Calculated properties

r2SCAN ΔSCF gives a Zn atom (neighbours O at 1.96, 1.98, 2.06, 2.16 and 2.27 Å; nearest metal Ga at 2.95 Å; 2.64 Å from the defect) at interstitial H (charge +1; as a hydroxyl; nearest metals Ga at 2.3 Å, Zn at 2.6 Å, In at 2.8 Å, In at 2.9 Å and In at 3.0 Å) in InGaZnO4 with an amorphous structure (remark: not checked against measurements; a learned potential made the glass; includes a lasting rearrangement of the glass; without the cell's charged background, about 0.2 eV higher per unit of positive charge) an EB(Zn 2p) − ⟨EB(Zn 2p, defect-free film)⟩ of -0.28 eV.